When MnCoAl (space group Imma) is calculated with r2SCAN, the net moment is 0.00 μB/atom.
We ran PBEsol on SrCaFe2As3P (space group Pm) and found that its net moment is 0.00 μB/atom.
We ran r2SCAN+rVV10 on SnIrO$_4$ (space group P2/m) (remark: the magnetic order is undecided) and found that its net moment is 0.00 μB/atom.
When LaGaTe$_3$ (space group Pmn2$_1$) is calculated with r2SCAN+rVV10, the net moment is 0.00 μB/atom.